First-principles data

revTPSS run on InBN2 [P-6m2] finished: density of states within about 0.4 eV of the Fermi energy = 0.294 states/eV per atom
optB88-vdW run on RhCu3Al8 [C2], +2.4% biaxial strain in the (001) plane finished: density of states within about 0.4 eV of the Fermi energy = 0.354 states/eV per atom
revPBE+SOC run on S (sulfur) [Pmma] finished: density of states within about 0.4 eV of the Fermi energy = 0.430 states/eV per atom
GGA-PBEsol run on YCo3AlSi [P6/mmm] finished: density of states within about 0.4 eV of the Fermi energy = 0.779 states/eV per atom
r2SCAN+rVV10 run on PbSiGe2 [P3m1] finished: density of states within about 0.4 eV of the Fermi energy = 0.141 states/eV per atom
GGA-PBEsol run on CaZrRh2In10 [Pmmm], -3.6% uniaxial strain along [001] finished: density of states within about 0.4 eV of the Fermi energy = 0.411 states/eV per atom
GGA-PBE run on HfNb3O8 [Cmmm], uniaxial strain ∥ [100]: +1.6% finished: density of states within about 0.4 eV of the Fermi energy = 0.520 states/eV per atom
GGA-PBE run on In5GaSb6 [C2/m] (remark: doubtful) finished: density of states within about 0.4 eV of the Fermi energy = 0.555 states/eV per atom
DFT-LDA run on HfZr2TiSi8 [Cm] finished: density of states within about 0.4 eV of the Fermi energy = 0.268 states/eV per atom
r²SCAN run on LiIr6P4 [P-6m2], in the unit cell of LiCo6P4 finished: density of states within about 0.4 eV of the Fermi energy = 0.260 states/eV per atom
r2SCAN+rVV10 run on Li2Pd3SO8 [R-3m] finished: density of states within about 0.4 eV of the Fermi energy = 0.353 states/eV per atom
revTPSS run on ZrTi5N6 [C2/m], uniaxial strain ∥ [100]: -1.2% finished: density of states within about 0.4 eV of the Fermi energy = 0.399 states/eV per atom